compound & space group & theory & maximum zone-center phonon frequency without the nonanalytic correction [1/cm] \\
\hline
Sc3MnC4 & Immm & DFT (r2SCAN) & 1032 \\
Th₃SeS₂ & #164 & DFT (r2SCAN) & 297 \\